DFT results

PBEsol on HSE06 geometries predicts that a Ti–S defect pair (Ti_Al–S_N) in w-aluminium nitride (charge 0, spin 1, about C3v symmetry, nucleus: Al with 3 N at 1.85 to 1.87 Å and 1 S at 2.20 Å, 3.76 Å from the atom with the most spin, mean of 3 alike) has a ²⁷Al quadrupolar coupling constant of 9.12 MHz and an atomic spin population (Voronoi partitioning) of 0.018 electrons. DD-PBE0 on HSE06 geometries predicts that vanadium incorporated on the Al sublattice in α-aluminium oxide (charge -1, spin 3/2, about C3 symmetry, nucleus: Al with 6 O at 1.84 to 2.01 Å, 2.78 Å from the atom with the most spin, mean of 3 alike) has a ²⁷Al quadrupolar coupling constant of 1.71 MHz and an atomic spin population (Voronoi partitioning) of 0.004 electrons.